formula  space group  case  functional  remark  result
In$_3$PSb$_2$  Imm2  -  DFT-LDA  -  lowest ω$_{opt}$(Γ) (< 0 if imaginary) 40.91 cm⁻¹
O$_8$PbSnSrTi$_2$  Cm  -  MACE-MPA-0 (machine-learned potential)  -  average volume per atom 14.6 A^3/atom
Fe8Ga2AlZn  P-1  -  r2SCAN+rVV10  -  formation enthalpy -0.13 eV atom⁻¹
Al$_3$As$_5$B$_2$  Imm2  -  PET-OMat-S (machine-learned potential)  -  average volume per atom 19.4 A^3/atom
HfSiC2  P63mc  -  PET-OMat-S (machine-learned potential)  without LO-TO splitting  maximum zone-center phonon frequency (no LO-TO splitting) 824 cm⁻¹
Sn2SiGe3  P3m1  -  optPBE-vdW  -  formation enthalpy 0.09 eV atom⁻¹
CsRbHfCl$_6$ (cesium rubidium hafnium chloride)  F$\bar{4}$3m  -  DFT (PBEsol)  -  average high-frequency dielectric constant 2.989; n$_∞$ (orientational average) 1.729; Δn (n$_e$ − n$_o$) 0.000
Ba2NiCuAs2  P-6m2  -  PET-OMat-S (machine-learned potential)  -  elastic stiffness coefficient c$_{44}$ 27.36 GPa; ν (Hill average) 0.275; isotropic aggregate V$_P$ 3.952 km/s; v$_t$ (polycrystal) 2.201 km/s; Θ$_D$ (elastic) 249.5 K
ScMnGe (scandium manganese germanide)  P$\bar{6}$2m  -  DFT (PBEsol)  -  formation enthalpy -0.60 eV atom⁻¹
B$_5$N$_3$P$_2$  Imm2  -  PET-OMAD-S (machine-learned potential)  -  G$_H$ 211.6 GPa; Hill-averaged Young's modulus 493.9 GPa; ν (Hill average) 0.167; Vickers hardness (empirical model) 31.95 GPa; isotropic aggregate V$_P$ 12.63 km/s; v$_t$ (polycrystal) 7.987 km/s
SnTe (tin telluride)  Pnma  -1% biaxial strain in the (100) plane  rVV10  -  lowest ω$_{opt}$(Γ) (< 0 if imaginary) 13.46 cm⁻¹
Bi$_2$CaMg$_5$N$_2$  I4/mmm  -  DFT-LDA  -  v$_t$ (polycrystal) 3.226 km/s; Θ$_D$ (elastic) 410.1 K
As$_2$O$_2$Sr$_2$Te$_3$  C2/m  -  r2SCAN meta-GGA  -  hole effective mass m$_h$* harmonically averaged over directions 0.230 m0
PtPd2In  P4/mmm  -  PBEsol+DMFT  -  largest long-lived d-shell local moment in the paramagnetic state 0.037 μB; maximum instantaneous local moment of a d shell 0.714 μB; quasiparticle mass renormalization 1.033
Cs$_2$PdSe$_2$ (cesium palladium selenide)  Immm  -  r2SCANh  -  calculated direct band gap 2.189 eV
AsBiGe$_2$Se$_5$  Cm  -  DFT (PBEsol)  -  average volume per atom 24.8 A^3/atom